First-principles data

1. low-density amorphous structure of InGaZnO₄ at 5.24 grams per cubic centimetre, O atom (bonded to 1 Ga and 2 Zn; 3.90 Å from the defect) at an O vacancy (charge +2; the missing O was bonded to 1 In and 3 Zn; nearest metals In at 2.2 Å, Zn at 2.3 Å, Zn at 2.4 Å, Zn at 2.5 Å and Ga at 3.6 Å): LAK on r²SCAN geometries (remark: such values missed their lab check; a learned potential made the glass; includes a lasting rearrangement of the glass) ¹⁷O quadrupole coupling constant (C_Q) 3.90 MHz